When an O atom (bonded to 1 In, 1 Ga and 1 Zn at 1.84 to 2.08 Å) (the higher in coupling of 2 such) in low-density a-InGaZnO4 model with ρ = 5.24 g·cm⁻³ (quenched structure 5, no defects) is calculated with r2SCAN with semicore states (remark: such values missed their lab check; a learned potential made the glass), the ¹⁷O quadrupole coupling C_Q (eQV_zz/h) is 4.43 MHz.